Within r2SCAN+U, TiNi2SiO6 (P2_1/c) is found to have a ΔE_f of -2.37 eV atom⁻¹. niobium germanide (Nb7Ge) (P4/nmm) was studied in DFT-r2SCAN, where its ΔE_f equals -0.13 eV atom⁻¹. In experiments on MnF2 (P42/mnm), the bulk modulus is 89.81 GPa (rutile, 298 K, adiabatic, Hill average from single-crystal elastic constants, ultrasonic pulse). Within r2SCAN+U, rutile manganese difluoride is found to have a compression modulus of 94 GPa. Ni3In2Bi5 intermetallic (P2/m) was studied in r2SCAN+rVV10, where its cell volume per atom equals 25.2 Å³ per atom. V2Mn3 intermetallic (C2/m) was studied in DFT-r2SCAN, where its compression modulus equals 95 GPa. Within r2SCAN+rVV10, barium magnesium sulfide (BaMgS2) (Pnma) is found to have a compression modulus of 54 GPa. Within DFT-r2SCAN, CuHfGeAs (P4/nmm) is found to have a compression modulus of 130 GPa. Within DFT-r2SCAN, vanadium tungsten oxide (V2WO8) (Cm) is found to have a ΔE_f of -2.39 eV atom⁻¹. Within DFT-r2SCAN, indium nitride (In3N) (P3m1) is found to have a ΔE_f of -0.04 eV atom⁻¹. Within r2SCAN+rVV10, Cu2CTe3 (P2_1/m) is found to have a computed bandgap of 0.00 eV. chromium ruthenium oxide (CrRuO4) (P2_1/c) was studied in DFT-HSE06, where its computed bandgap equals 0.00 eV. Within DFT-r2SCAN, a (1 0 0)-oriented surface of BeSeO4 (beryllium selenate) (I-4) is found to have a surface energy per unit area of 0.51 J/m². gold iridium telluride (Au2Ir2Te5) (C2/m) was studied in r2SCAN+rVV10, where its cell volume per atom equals 23.9 Å³ per atom. Within DFT-r2SCAN, ZrK2Rb2Po4 (P2_1/c) is found to have a ΔE_f of -1.05 eV atom⁻¹. nickel titanium sulfide (NiTi2S4) (C2/m) was studied in DFT-r2SCAN, where its ΔE_f equals -1.33 eV atom⁻¹. ruthenium tungsten oxide (Ru2WO6) (P2/c) was studied in DFT-r2SCAN, where its maximum magnetic moment on an individual atom equals 0.37 μ_B and its volume magnetization μ_0M equals 0.00 T. LiPN2 (P41212) was studied in DFT-r2SCAN, where its ΔE_f equals -0.95 eV atom⁻¹. calcium tungsten oxide (CaW4O12) (Im-3m) was studied in DFT-r2SCAN, where its magnetization M equals 0.00 Bohr magnetons per atom. Within DFT-r2SCAN, tungsten molybdenum nitride (WMo2N6) (P-1) is found to have a magnetization M of 0.00 Bohr magnetons per atom. silver platinum molybdenum telluride (Ag2PtMoTe6) (P2_1/m) was studied in r2SCAN+rVV10, where its cell volume per atom equals 26.3 Å³ per atom. Within AFQMC on cohesion (with the RPA's size correction), cubic calcium titanium oxide is found to have an AFQMC atomization energy per atom of 6.30 eV atom⁻¹ and a relative correlation contribution to the cohesive energy of 38 %. Within r2SCAN+rVV10, C21N (P-1) is found to have a ΔE_f of 0.04 eV atom⁻¹. zirconium tin silicide (Zr6SnSi2) (Pnnm) was studied in DFT-r2SCAN, where its cell volume per atom equals 21.5 Å³ per atom. Within the relaxation of a second structure type (r2SCAN), wurtzite silver(I) bromide is found to have a DFT energy gap change upon transition to the B1 (rock-salt) phase of -0.27 eV and a relative volume change on going to the rocksalt phase of -20.5 %. Within DFT-HSE06, ScGeS3 (R-3) is found to have a computed minimum direct energy gap of 2.11 eV. Within DFT-r2SCAN, barium yttrium magnesium carbide (BaY2Mg2C3) (P-1) (remark: the magnetic order is undecided) is found to have a magnetization M of 0.01 Bohr magnetons per atom. AlHTe (P2_1/c) was studied in r2SCAN+rVV10, where its ΔE_f equals -0.30 eV atom⁻¹. Within DFT-r2SCAN, the (211) surface of Mn3CoGe (P213) is found to have a surface energy per unit area of 1.70 J/m². the Mn4CsAsS3 (0 1 0) surface (Cmcm) was studied in DFT-r2SCAN, where its ionization potential (IP) equals 2.95 eV. Li2C2 (lithium carbide) (Immm) was studied in diffusion Monte Carlo on cohesion (with LDA's fixed nodes, against r2SCAN), where its ΔE_coh (DMC − DFT) equals 0.05 eV atom⁻¹. Within r2SCAN+U, Ni3Zn4Cd2Mg12O21 (P-3m1) is found to have a mass density of 5.26 g cm⁻³ and an E_compound − E_competing phases of 46 meV/atom. Within DFT-r2SCAN, MgMnNi4 intermetallic (F-43m) is found to have a compression modulus of 151 GPa.